DFT results

| compound | case | theory | remark | result |
|---|---|---|---|---|
| clean Cu(111) | reaction Ru(tmm)(CO)3 → Ru(tmm)(CO)2* + CO* (Ru(tmm)(CO)3 = tricarbonyl(trimethylenemethane)ruthenium) at a full inhibitor layer of (dimethylamino)dimethyl(octyl)silane (bound by SiMe2(nOct)(NMe2) → SiC12H28N* + ½ H2; 1.3 per nm²), less one molecule per cell,, 1.48 nm² surface unit cell | optB88-vdW//r2SCAN+rVV10 | not checked against measurements | transition-state energy (relative to the separated reactants) -0.22 eV; activation barrier (from the adsorbed state) 0.49 eV; shift of the transition-state energy by the inhibitor (inhibited less uninhibited surface, each at its best site) -0.18 eV; reaction energy (from the separated reactants to the adsorbed products) -1.24 eV |
| OH-terminated amorphous HfO₂ (6.7 OH nm⁻²) | tetrakis(dimethylamido)hafnium adsorbed on a full inhibitor layer of FC6H4NH2 (bound by FC6H4NH2 + OH* → C6H5NF* + H2O; 3.3 per nm²), 1.19 nm² surface unit cell | transition-state theory on optB88-vdW//r2SCAN+rVV10 | not checked against measurements; one patch of a glass that a learned potential made; with estimated vibrations | Arrhenius activation energy of molecular desorption (250 °C) 1.02 eV; log10 of the rate constant of molecular desorption in s⁻¹ (150 °C) 7.0; log10 of the rate constant of molecular desorption in s⁻¹ (250 °C) 9.3; log10 of the rate constant of molecular desorption in s⁻¹ (350 °C) 10.9 |
| clean W(110) | reaction [C5H8N]* + Hf(NMe2)4 → NMe2* + [C5H8N]Hf(NMe2)3* (Hf(NMe2)4 = tetrakis(dimethylamido)hafnium) at a full inhibitor layer of pentanenitrile (bound by BuCN → C5H8N* + ½ H2; 2.7 per nm²), 1.48 nm² surface unit cell | rev-vdW-DF2//r2SCAN+rVV10 | not checked against measurements | reaction energy (from the separated reactants to the adsorbed products) 0.50 eV |
| methylated amorphous SiO2 (a model of SiOCH), with 2.8 Si-CH3 and 1.4 OH per nm² | reaction AlH3(NMe3) → AlH3* + NMe3 (AlH3(NMe3) = trihydrido(trimethylamine)aluminium) at a full inhibitor layer of (dimethylamino)trimethylsilane (bound by SiMe3(NMe2) + H* → SiC3H9* + C2H7N; 0.7 per nm²), 1.45 nm² cell, gas at 10 Pa | transition-state theory on ωB97M-V//r2SCAN+rVV10 | not checked against measurements; no saddle was found; one patch of a glass that a learned potential made; the products lie above the transition state; the slab may have a lower form; with estimated vibrations | log10 of the net rate per site in s⁻¹, ignoring competing reactions (150 °C) -4.2; log10 of the net rate per site in s⁻¹, ignoring competing reactions (250 °C) -3.1; log10 of the net rate per site in s⁻¹, ignoring competing reactions (350 °C) -2.5 |
| clean Ru(0001) | reaction [C4H9S]* + CCTBA → [C4H9S]Co2(CO)5(C6H10)* + CO (CCTBA = dicobalt hexacarbonyl tert-butylacetylene) at a full inhibitor layer of butanethiol (bound by BuSH → C4H9S* + ½ H2; 5.7 per nm²), surface cell area 1.57 nm², p = 10 Pa | transition-state theory on rev-vdW-DF2//r2SCAN+rVV10 | not checked against measurements; from a constrained structure, not a true saddle; the final products' energy is unknown; with estimated vibrations | log10 of the net rate per site in s⁻¹, ignoring competing reactions (150 °C) -88.9; log10 of the net rate per site in s⁻¹, ignoring competing reactions (250 °C) -73.1; log10 of the net rate per site in s⁻¹, ignoring competing reactions (350 °C) -62.2 |
| bare TiN(100) | diethylzinc adsorbed on a full inhibitor layer of aniline (bound by aniline → C6H6N* + ½ H2; 4.5 per nm²), less one molecule per cell,, 1.78 nm² cell | transition-state theory on rev-vdW-DF2//r2SCAN+rVV10 | not checked against measurements; its electronic state is in doubt; with estimated vibrations | Arrhenius activation energy of molecular desorption (250 °C) 0.60 eV; log10 of the rate constant of molecular desorption in s⁻¹ (150 °C) 9.8; log10 of the rate constant of molecular desorption in s⁻¹ (250 °C) 11.2; log10 of the rate constant of molecular desorption in s⁻¹ (350 °C) 12.1 |